Task: estimate the r²SCAN for the defects, against the other code's G0W0 band edges result for orthorhombic Y$_{3}$O$_{4}$Br [Cmcm, No. 63].
Answer: p-type limit of E$_{F}$ − E$_{V}$(G0W0) 1.24 eV and n-type doping limit below the G0W0 CBM -0.17 eV

Task: estimate the r²SCAN+rVV10 result for orthorhombic BaGa$_{2}$Te$_{2}$Se$_{2}$(023) [Cccm, No. 66] (remark: may be polar).
Answer: surface formation energy 0.46 J/m2

Task: estimate the r²SCAN+rVV10 result for a neutral vacancy on the bismuth sublattice in monoclinic LaBi$_{3}$S$_{6}$ [P2$_{1}$/m, No. 11].
Answer: ΔM$_{tot}$ per vacancy 0.00 Bohr magnetons

Q: What does r²SCAN+rVV10 give for tetragonal Ag$_{2}$CuGeSe$_{4}$(211) [I$\bar{4}$2m, No. 121] (remark: perhaps lowered by a distortion)?
A: The surface formation energy is 0.51 J/m2.

Task: estimate the a hydrogen-like model (on r²SCAN's band mass) result for a hydrogen interstitial in rhombohedral Cs$_{2}$GeTe$_{3}$O$_{12}$ [R$\bar{3}$m, No. 166] (remark: a hydrogen-like estimate).
Answer: DD-RSH-CAM energy separation between the deepest defect level and the nearer of the VBM and CBM 0.03 eV and depth of the hydrogen interstitial donor level below the conduction band edge, from DD-RSH-CAM 0.03 eV

Task: estimate the RPBE result for the (210) surface of NbNiSi [Pnma].
Answer: ΔE$_{ads}$ of undissociated H$_{2}$S at the RPBE level -0.60 eV

Q: What does RPBE give for tetragonal BaZnIn$_{3}$(112) [I4mm, No. 107] (remark: relaxed again to a volume 8% larger than its try's)?
A: The energy of nitrogen adsorption with the revised Perdew–Burke–Ernzerhof (RPBE) functional is 0.83 eV.

Task: estimate the r²SCAN result for cubic BaPdSi [P2$_{1}$3, No. 198].
Answer: shear elastic modulus 27 GPa and tensile modulus 71 GPa

Q: What does r²SCAN give for orthorhombic HfNiAu(101) [Pnma, No. 62] (no spin)?
A: The surface formation energy is 1.72 J/m2.

Task: estimate the r²SCAN+rVV10 result for MgSi2O5 [P-1].
Answer: crystal elongation from the Wulff construction 1.22 and percentage area of the main crystallographic form in the equilibrium habit 25 %

Q: What does r²SCAN give for tetragonal Ba$_{2}$Nd$_{2}$Cu$_{2}$Ti$_{2}$O$_{11}$(001) [P4/mmm, No. 123] (remark: may be polar)?
A: The surface formation energy is 1.27 J/m2.

Q: What does r²SCAN+U give for Sr2CuF6 [Cmce]?
A: The formation energy is -3.47 eV/atom.

Task: estimate the RPBE result for rhombohedral Mn$_{2}$Fe$_{5}$Al(11$\bar{2}$0) [R$\bar{3}$m, No. 166] (slab: large).
Answer: energy of oxygen adsorption with the revised Perdew–Burke–Ernzerhof (RPBE) functional -1.424 eV

Task: estimate the r²SCAN result for a neutral vacancy on the calcium sublattice in hexagonal Ca$_{2}$MgAg$_{3}$ [P6$_{3}$/mmc, No. 194] (Ca-rich).
Answer: formation energy E$_{f}$ 1.14 eV

Task: estimate the r²SCAN result for ω-zirconium (no spin).
Answer: formation energy 0.00 eV/atom

Q: What does r²SCAN give for cubic CoIr$_{3}$ [Pm$\bar{3}$m, No. 221]?
A: The shear elastic modulus is 185 GPa and the tensile modulus is 465 GPa.